Simulation summary

- (11-20)-oriented C2Mo2V surface in R-3m, 10.3 Å film: HSE calculated VBM–CBM gap 0.00 eV
- (101)-oriented CuSr2 surface in I4/mcm, 7.7 Å film: HSEsol calculated VBM–CBM gap 0.00 eV
- (010)-oriented AlN2Y surface in Pna21, 10.5 Å film: optB88-vdW calculated VBM–CBM gap 2.03 eV
- Ag4Ga4S5Se3 in P1: r²SCANh calculated VBM–CBM gap 2.03 eV
- Al2HfPd8 in Immm: HSEsol calculated VBM–CBM gap 0.00 eV
- (100)-oriented BaCa4Sr8 surface in I4/m, 7.4 Å film: r²SCAN+SOC calculated VBM–CBM gap 0.00 eV
- Co3Ni3Ru in R3m: GGA-PBEsol calculated VBM–CBM gap 0.00 eV
- Pt2Se3Te3Zr in Cm: rev-vdW-DF2 calculated VBM–CBM gap 0.00 eV
- (0001)-oriented Fe7Ni2 surface in P-3m1, 14.6 Å film: GGA-PBEsol calculated VBM–CBM gap 0.00 eV
- Cu2FeGe3 in Cmmm: GGA-PBEsol calculated VBM–CBM gap 0.00 eV
- PdPtZn4, (100)-oriented film, about 8 Å thick (on the ordered crystal's own axes): v2-sregTM calculated VBM–CBM gap 0.00 eV
- CTaZr, (110)-oriented film, about 9 Å thick (on the ordered crystal's own axes), with Si for the outermost C: r²SCAN calculated VBM–CBM gap 0.00 eV